| crystal | space group | theory | bulk modulus B [GPa] |
|---|---|---|---|
| Ta<sub>20</sub>KTe<sub>10</sub> | I4/m, #87 | r²SCAN | 36 |
| ZrSi3 | Cmcm | r²SCAN | 125 |